antiperovskite Tb3AlC by r2SCAN+rVV10 -> formation enthalpy -0.51 eV per atom
Hg4SiSe6 [Cc] by r2SCAN+rVV10 -> formation enthalpy -0.32 eV per atom
RuIr [P-6m2] by DFT (r2SCAN) -> formation enthalpy -0.03 eV per atom
Ti4GaN2 [P63/mmc] by DFT (r2SCAN) -> formation enthalpy -1.35 eV per atom
CdSb4Te7 [P-3m1] by vdW-DF3-opt2 -> formation enthalpy -0.15 eV per atom
K2SnS2 [P21/c] by r2SCAN+rVV10 -> formation enthalpy -1.08 eV per atom
calcium metagermanate (CaGeO3) [Cmcm] by DFT (r2SCAN) -> formation enthalpy -2.43 eV per atom [measured: CaGeO3 (triclinic, P-1): formation enthalpy = -2.6642 eV/atom (298 K)]
Sc5Sb4Se [I4/m] by r2SCAN+rVV10 -> formation enthalpy -1.28 eV per atom
ScZr2Bi [Cmcm] by r2SCAN+rVV10 -> formation enthalpy -0.47 eV per atom
VCoAs [Pnma] by DFT (r2SCAN) -> formation enthalpy -0.44 eV per atom
Cu7PdP8N16 [I-4] by B3LYP -> formation enthalpy -0.10 eV per atom
K2Sn2S3 [P21/c] by r2SCAN+rVV10 -> formation enthalpy -0.92 eV per atom
TlCuZrS3 [Cmcm] by r2SCAN+rVV10 -> formation enthalpy -1.19 eV per atom
Mn4Co8Ga3Ge [R-3m] by DFT (r2SCAN) -> formation enthalpy -0.24 eV per atom
Hf3In4 [P4/mbm] by DFT (PBEsol) -> formation enthalpy -0.09 eV per atom
YZn3P3 [Cmcm] by DFT (r2SCAN) -> formation enthalpy -0.75 eV per atom
M-samarium tantalate by DFT (r2SCAN) -> formation enthalpy -3.53 eV per atom
Ta2Ni5 [Ibam] by DFT (r2SCAN) -> formation enthalpy -0.25 eV per atom
RbK2GdV2O8 [P-3m1] by r2SCAN+U -> formation enthalpy -2.72 eV per atom
WMo2NiB3 [Cmcm] by DFT (r2SCAN) -> formation enthalpy -0.50 eV per atom
Y8Si11 [Imm2] by DFT (r2SCAN) -> formation enthalpy -0.79 eV per atom
Pt9Ag17Cd [R3m], no spin by DFT (r2SCAN) -> formation enthalpy -0.07 eV per atom
Ti3InO [Cmcm] by DFT (r2SCAN) -> formation enthalpy -1.28 eV per atom
InGaSnTe [Cc] by r2SCAN+rVV10 -> formation enthalpy -0.18 eV per atom